Simulation summary

La2MnCoGe2 in P-4m2 | SevenNet-l3i5 (machine-learned potential) | bulk modulus 64 GPa
BiRuO3 in R3c | WC (remark: doubtful: the average over energy may be far from the value at the Fermi level itself, and can even change the other way) | density of states within about 0.4 eV of the Fermi level 0.567 states/eV per atom